Simulation summary

formula, system, functional, remark, result
GaN (P63mc) with Sn on 2.78% of the Ga sites (1.2×10²¹ cm⁻³), "periodic array of neutral dopants, at the undoped r2SCAN lattice, no spin-orbit coupling", TASK on r2SCAN geometries, not checked against measurements, free-electron-to-donor ratio n/ND 1
"Sb-substituted 3C-SiC (F-43m, 1.56% of the Si sublattice, dopant concentration 7.6×10²⁰ cm⁻³)", "periodic array of neutral dopants, at the undoped r2SCAN lattice, no spin-orbit coupling", TASK on r2SCAN geometries, not checked against measurements, free-electron-to-donor ratio n/ND 1
"Al-doped InGaZnO4 (R3m, 25% of Zn sites substituted, 3.1×10²¹ cm⁻³)", "crystal with Ga and Zn in separate layers, periodic array of neutral dopants, at the undoped r2SCAN lattice, no spin-orbit coupling", r²SCAN, not checked against measurements, free-electron-to-donor ratio n/ND 1
"Bi-substituted Si3Ge (P-4m2, 4.17% of the Si sublattice, dopant concentration 1.5×10²¹ cm⁻³)", "ordered alloy, periodic array of neutral dopants, site beside 2 Si and 2 Ge, at the undoped r2SCAN lattice, site symmetry mm2, no spin-orbit coupling", TASK on r2SCAN geometries, "not checked against measurements; another form is close in energy, and other methods may prefer it", free-electron-to-donor ratio n/ND 1
"Sn-substituted GaAs (F-43m, 3.7% Sn occupancy on the Ga site, 8.1×10²⁰ cm⁻³)", "periodic array of neutral dopants, at the undoped r2SCAN lattice, no spin-orbit coupling", TASK on r2SCAN geometries, not checked against measurements, free-electron-to-donor ratio n/ND 1
SnO2 (P42/mnm) with F on 3.12% of the O sites (1.7×10²¹ cm⁻³), "periodic array of neutral dopants, at the undoped r2SCAN lattice, no spin-orbit coupling", TASK on r2SCAN geometries, not checked against measurements, free-electron-to-donor ratio n/ND 1
"ZnO (hexagonal, P63mc) with 6.25% In occupancy on the Zn site (2.6×10²¹ cm⁻³)", "periodic array of neutral dopants, at the undoped r2SCAN lattice, no spin-orbit coupling", LAK on r2SCAN geometries, not checked against measurements, free-electron-to-donor ratio n/ND 1
3C-SiC (F-43m) with Sb on 3.7% of the Si sites (1.8×10²¹ cm⁻³), "periodic array of neutral dopants, at the undoped r2SCAN lattice, no spin-orbit coupling", TASK on r2SCAN geometries, not checked against measurements, free-electron-to-donor ratio n/ND 1
"P-substituted SiGe (F-43m, 1.56% P occupancy on the Ge site, 3.7×10²⁰ cm⁻³)", "ordered alloy, periodic array of neutral dopants, at the undoped r2SCAN lattice, no spin-orbit coupling", HSE06 on r2SCAN geometries, not checked against measurements, free-electron-to-donor ratio n/ND 1; calculated energy gap of the pure host crystal 1.092 eV
SnO2 (space group P42/mnm) with 1.56% of the O atoms replaced by H (8.6×10²⁰ cm⁻³), "periodic array of neutral dopants, at the undoped r2SCAN lattice, no spin-orbit coupling", HSE06 on r2SCAN geometries, not checked against measurements, free-electron-to-donor ratio n/ND 1; calculated energy gap of the pure host crystal 2.827 eV
P42/mnm SnO2 with [W_Sn] = 1.1×10²¹ cm⁻³ (4.17% of Sn sites), "periodic array of neutral dopants, at the undoped r2SCAN lattice, no spin-orbit coupling", LAK on r2SCAN geometries, "not checked against measurements; one dopant per cell can't show mixed charge states; dopant states pin the Fermi level, so the carrier count is an estimate", free-electron-to-donor ratio n/ND 0.55
heavily doped Si (Fd-3m) with Bi substituting for 0.463% of the host atoms (2.3×10²⁰ cm⁻³), "periodic array of neutral dopants, at the undoped r2SCAN lattice, no spin-orbit coupling", r²SCAN, not checked against measurements, free-electron-to-donor ratio n/ND 1
O-site-doped In2O3 (Ia-3) with [Cl]/([Cl] + [O]) = 2.08% (9.5×10²⁰ cm⁻³), "periodic array of neutral dopants, at the undoped r2SCAN lattice, no spin-orbit coupling", TASK on r2SCAN geometries, not checked against measurements, free-electron-to-donor ratio n/ND 1
"Sn-substituted InAs (F-43m, 3.12% Sn occupancy on the In site, 5.6×10²⁰ cm⁻³)", "periodic array of neutral dopants, at the undoped r2SCAN+rVV10 lattice, no spin-orbit coupling", TASK on r2SCAN geometries, not checked against measurements, free-electron-to-donor ratio n/ND 1
"Te-substituted 3C-SiC (F-43m, 0.926% of the C sublattice, dopant concentration 4.5×10²⁰ cm⁻³)", "periodic array of neutral dopants, at the undoped r2SCAN lattice, no spin-orbit coupling", LAK on r2SCAN geometries, not checked against measurements, free-electron-to-donor ratio n/ND 2
"ZnO (hexagonal, P63mc) with 2.78% Y occupancy on the Zn site (1.2×10²¹ cm⁻³)", "periodic array of neutral dopants, at the undoped r2SCAN lattice, no spin-orbit coupling", r²SCAN, not checked against measurements, free-electron-to-donor ratio n/ND 1
SnO2 (space group P42/mnm) with 2.08% of the Sn atoms replaced by Nb (5.7×10²⁰ cm⁻³), "periodic array of neutral dopants, at the undoped r2SCAN lattice, no spin-orbit coupling", TASK on r2SCAN geometries, "not checked against measurements; one dopant per cell can't show mixed charge states; dopant states pin the Fermi level, so the carrier count is an estimate", free-electron-to-donor ratio n/ND 0.70
"Si-substituted GaAs (F-43m, 3.7% Si occupancy on the Ga site, 8.1×10²⁰ cm⁻³)", "periodic array of neutral dopants, at the undoped r2SCAN lattice, no spin-orbit coupling", TASK on r2SCAN geometries, not checked against measurements, free-electron-to-donor ratio n/ND 1
In2O3 (Ia-3) with Hf on 3.12% of the In sites (9.5×10²⁰ cm⁻³), "periodic array of neutral dopants, site beside 6 O, at the undoped r2SCAN lattice, site symmetry 2, no spin-orbit coupling", TASK on r2SCAN geometries, "not checked against measurements; another form is close in energy, and other methods may prefer it", free-electron-to-donor ratio n/ND 1
"As-doped Si3Ge (P-4m2, 0.694% of Si sites substituted, 2.5×10²⁰ cm⁻³)", "ordered alloy, periodic array of neutral dopants, site beside 2 Si and 2 Ge, at the undoped r2SCAN lattice, site symmetry mm2, no spin-orbit coupling", TASK on r2SCAN geometries, "not checked against measurements; another form is close in energy, and other methods may prefer it", free-electron-to-donor ratio n/ND 1
β polymorph of Ga2O3 (C2/m) with 9.5×10²⁰ zirconium atoms per cm³ in place of 2.5% of its gallium atoms, "periodic array of neutral dopants, site beside 6 O, at the undoped r2SCAN lattice, no spin-orbit coupling", r²SCAN, not checked against measurements, free-electron-to-donor ratio n/ND 1
heavily P-doped 4H-SiC (P6_3mc) with 2.78% substitution on the Si sublattice (1.3×10²¹ cm⁻³), "periodic array of neutral dopants, site beside 4 C (quasi-cubic), at the undoped r2SCAN lattice, site symmetry 3m, no spin-orbit coupling", r²SCAN, "not checked against measurements; another form is close in energy, and other methods may prefer it", free-electron-to-donor ratio n/ND 1
InP (F-43m) with S on 6.25% of the P sites (1.2×10²¹ cm⁻³), "periodic array of neutral dopants, at the undoped r2SCAN+rVV10 lattice, no spin-orbit coupling", TASK on r2SCAN geometries, not checked against measurements, free-electron-to-donor ratio n/ND 1
"GaN (hexagonal, P63mc) with 2.78% Si occupancy on the Ga site (1.2×10²¹ cm⁻³)", "periodic array of neutral dopants, at the undoped r2SCAN lattice, no spin-orbit coupling", HSE06 on r2SCAN geometries, not checked against measurements, free-electron-to-donor ratio n/ND 1; calculated energy gap of the pure host crystal 3.199 eV